Computed values

Formula & Space group & System & Functional & Remark & Result \\
\hline
isolated Co adatom on clean wurtzite ZnO(101̄0) & - & - & DFT (PBEsol) & the same calculation in r2SCAN+rVV10 missed its lab check on metal adatoms; functionals disagree on its spin & ΔE_ads from the free atom (negative = exothermic) -3.033 eV \\
β-Si₃N₄(0001) with 6.0 F and 6.0 NH per nm² & - & Ta atom (bonded to 5 Cl, and to F of the surface) of intact adsorbed TaCl5, adsorption density 0.67 nm⁻² & HSE06 ΔSCF on r²SCAN+rVV10 geometries & not checked against measurements; less sure, as electrons probably drifted into a level that the hole pulls down; less sure for a transition metal in a compound & tantalum 4f7/2 core-electron binding energy shift (ΔCEBE) from Ta bonded to 5 Cl in gaseous TaCl₅ -1.03 eV \\
the aqueous cleavage of the Si-O bond of Si(OSiH3)(OH)F-OSiH3 (a cluster model of SiO2) by F⁻ with NH4⁺ & - & 3 further explicit waters, etchant at 1 mol/L, its parts already together, associative path & ωB97M-V/SMD//B3LYP-D4 & this method missed its lab check; the change with temperature is unreliable & overall free-energy barrier ΔG‡ (80 °C, largest climb from the reactants or any earlier minimum) 75.0 kJ/mol; log10 of the per-bond transition state theory rate in s⁻¹ at 80 °C with 1 M preformed etchant complex 1.8 \\
clean (100)-oriented TiN surface & - & N atom (in C12H29N3Ta; bonded to 2 C and Ta, and to Ti of the surface) of the adsorbed product of the step Ta(NtBu)(NEt2)3 → Ta(NtBu)(NEt2)2* + NEt2*, adsorption density 0.86 nm⁻² & r²SCAN ΔSCF on r²SCAN+rVV10 geometries & its lab check passed, but had no case like this; the product may have lower forms & initial-state contribution to the N 1s core-level shift relative to the substrate peak 1.03 eV \\
Si2N2O & Cmc21 & C on N's site next to N on O's site, charge +1, spin 1/2, about C1 symmetry, nucleus: C with 1 N at 1.48 Å and 3 Si at 1.83 to 2.02 Å, part of the defect, 1.48 Å from the atom with the most spin & r²SCAN on HSE06 geometries & - & atomic spin population (Voronoi partitioning) 0.273 electrons \\
pristine Co(0001) slab & - & band of the umbrella of CH3 bonded to C (one mode per cell) at the reacting site after the step EtSH → SEt* + H* (EtSH dissociates at a bond to H), simulation cell of 0.8 nm² & r²SCAN+rVV10 & not checked against measurements; the product may have lower forms & IR intensity per cell with the field normal to the surface 0.5 km/mol \\
N₂H₄* → NH₂NH* + H* on EtCp-precovered Ir(111) (1.2 EtCp/nm²) & - & A = 1.61 nm² & rev-vdW-DF2 & - & d(N–H) at the transition state for the bond being cleaved 1.45 angstrom; transition-state imaginary-mode wavenumber with immobile slab atoms, sign dropped 1085 cm⁻¹; Bader charge on the adsorbate in the transition state (net) 0.03 e; zero-point energy correction to the forward activation energy -0.19 eV \\
GaAlAs2 (P-4m2) with Te on 3.12% of the As sites (6.8×10²⁰ cm⁻³) & - & ordered alloy, periodic array of neutral dopants, at the undoped r2SCAN lattice, no spin-orbit coupling & DFT (r2SCAN) & the same calculation in HSE06 missed its lab check; the sampled k-points may miss some valleys & optical gap widening in a charged cell of the undoped host with as many extra electrons and a uniform positive background 0.365 eV; optical effective mass of the undoped host with the same number of electrons added in a jellium background 0.329 m_0; unscreened plasma energy Ep of the undoped host with an equal conduction-electron density on a uniform positive background 1.69 eV \\
interstitial boron (B) at the coincident interface between N-terminated wurtzite AlN(0001̄) and NiAl(110) & - & 1 solute per 0.93 nm², 8:11 surface unit cell match, twist angle 12.4°, AlN strain 3.7% and -2.7% & RPBE & not checked against measurements; an idealized interface, with no sites tried inside the AlN & ΔE_seg for the preferred segregation site, vs an interstitial site in bulk NiAl (<0 = bound) -2.54 eV \\
the Ti adatom on Si-terminated C49 TiSi2(110) & - & top atoms shifted to the lowest form found in the cut's own cell & RPBE & the same calculation in r2SCAN missed its lab check on pure metals' adatoms; its lowest form is Si vacancy plus Ti on Si's site plus 2 × Si adatom; a lower form of the defect may exist; uses lower magnetic states in which it wasn't relaxed; another, rearranged cut of this plane is lower; this form of the face wouldn't be stable in equilibrium & migration barrier along [001] 1.43 eV; diffusion activation energy Q = E_f + Em along [001], stoichiometric crystal at 300 °C 2.06 eV; E‡ for migration parallel to [001], relative to the unreconstructed defect configuration 1.17 eV \\
pristine (111) facet of Pt & - & ordered monolayer of the carboxylic acid C7H5F9O2 (R-COOH → RCOO* + ½ H2, R = 1H,1H,2H,2H-perfluorohexyl) & optB88-vdW on rev-vdW-DF2 geometries & this kind of calculation missed its lab check & SAM packing density with the lowest energy per adsorbate (2.5 vs 3 vs 3.75) 3.00 molecules/nm² \\
4H-silicon carbide & #186 & B_C-As_Si associate, on the quasi-cubic site of C and the quasi-cubic site of Si, net spin 1 μB at charge +1 and 0 μB at charge 0 & hybrid DFT (HSE06) & such values missed their lab check & full width at half maximum of the emission band at 0 K for electron capture at charge +1 0.41 eV \\